First-principles data

Crystal  Space group  Case  Functional  Remark  Result
tetragonal Zr2Ru  I4/mmm  -  DFT (PBEsol)  -  lowest zone-centre optic mode frequency (negative when imaginary) 154.3 cm⁻¹; e-ph resistivity at room temperature (I ∥ ab) 17.82 micro-ohm cm; c-axis ρ_e-ph at room temperature 45.93 micro-ohm cm; λ_e-ph 0.504; electron mean free path λ (300 K) 5.073 nm
monoclinic KHBr2  C2/c  cell parameters taken from KHI2  DD-RSH-CAM  -  computed direct band gap 7.894 eV
monoclinic ordered HgS0.25Te0.75  Cm  -  DFT (r2SCAN)  -  average volume per atom 33.1 A^3/atom
YPd  Cmcm  -2.4% uniaxial strain along [010]  MEAM (force field)  -  average volume per atom 21.4 A^3/atom
trigonal Y2Zn6Ga  P-3m1  -  hybrid DFT (HSE06)  doubtful: it includes the strain energy of another functional's geometry  formation energy per atom -0.34 eV per atom
monoclinic Au2CdGeSeSTe2  Cm  -  DFT (r2SCAN)  -  computed direct band gap 0.274 eV
NaZn2GaO4  I-42m  +1% biaxial strain in the (110) plane  hybrid DFT (HSE06)  -  computed energy band gap 3.32 eV
hexagonal ZrTiGe  P-62m  -  DFT (PBEsol)  -  bulk modulus B 141 GPa